Simulation summary

| crystal | symmetry | theory | remark | formation energy per atom [eV/atom] |
|---|---|---|---|---|
| Ti2Ge | P-62m, hexagonal | SevenNet-l3i5 (machine-learned potential) | - | -0.6 |
| TiW2SiC4 | P3m1, trigonal | optPBE-vdW | doubtful: it includes the strain energy of another functional's geometry | 0.1 |
| Ba2MoW5Se6 | Pm | DFT-PBEsol | - | -0.7 |
| WLiRbO4 | I-4, tetragonal | DFT-r2SCAN | - | -2.4 |
| Nb2TiHfSc4Ge4 | I-42m, tetragonal | DFT-r2SCAN | - | -0.7 |
| IrBaGe | P4/nmm, tetragonal | MACE-MPA-0 (machine-learned potential) | - | -0.6 |
| Ca2SrO3 | P-3m1, trigonal | TPSS | doubtful: it includes the strain energy of another functional's geometry | -2.9 |
| Sc5S2 | C2/c, monoclinic | DFT-HSE06 | doubtful: it includes the strain energy of another functional's geometry | -1.1 |
| Mg8Si3GeO16 | Pm, monoclinic | DFT-PBEsol | - | -2.8 |
| Cd2Pb8Te3SSe6 | Pm, monoclinic | GAM | doubtful: it includes the strain energy of another functional's geometry | -0.3 |
| MgHf3Pt2 | Pmc21 | MACE-MPA-0 (machine-learned potential) | - | -0.8 |
| Al3AuIr2Zr3 | P-62m, hexagonal | DFT-HSE06 | doubtful: it includes the strain energy of another functional's geometry | -1.0 |
| La6SbAs5 | C2/m, monoclinic | vdW-DF2 | doubtful: it includes the strain energy of another functional's geometry | -1.5 |
| Rb2TeBr6 | I4/m, tetragonal | DFT (LDA) | doubtful: it includes the strain energy of another functional's geometry | -1.3 |
| Sc2Y2Sb3Te | Cmmm, orthorhombic | DFT-HSE06 | doubtful: it includes the strain energy of another functional's geometry | -1.3 |
| Pd2Au8Ag | C2/m | DFT-PBEsol | - | -0.1 |
| Sn3In5 | P4/mmm, tetragonal | r2SCAN+SOC | doubtful: it includes the strain energy of another functional's geometry | 0.1 |
| In2Rh4VNb3 | Amm2, orthorhombic | DFT-r2SCAN | - | -0.4 |
| Ag4Sb3AsSe4 | Pm, monoclinic | WC | doubtful: it includes the strain energy of another functional's geometry | 0.0 |
| AlAg4Sc5 | P4/mmm, tetragonal | PET-MAD-S 1.6 (machine-learned potential) | - | -0.3 |
| Cu2GeSeS2 | Cc, monoclinic | DFT-HSE06 | - | -0.4 |
| GaCu2BSe4 | Ama2, orthorhombic | DFT-r2SCAN | - | -0.3 |
| Mo3PtS4Te4 | R3m | PET-MAD-S 1.6 (machine-learned potential) | - | -0.6 |
| Nb3Si2 | P4/mbm, tetragonal | DFT-HSE06 | doubtful: it includes the strain energy of another functional's geometry | -0.8 |